Computed values

- CeCuOTe [P2_1/m, No. 11]: r²SCAN shear modulus of elasticity 30.1 GPa, Young's modulus E 79.3 GPa, transverse contraction ratio 0.32, mass density 7.20 g cm⁻³, bulk modulus (K) 70.1 GPa, universal anisotropy factor AU 0.83
- Ca4Ga2N [I41/amd]: r²SCAN electric field gradient Vzz at Ga -3.96 ×10²¹ V/m², gallium electric field gradient (EFG) asymmetry parameter 0.40, Ga quadrupolar coupling constant CQ (absolute value) 16.4 MHz, highest pure quadrupole resonance frequency of gallium 8.40 MHz, electric field gradient Vzz at N -0.24 ×10²¹ V/m², nitrogen electric field gradient (EFG) asymmetry parameter 0.00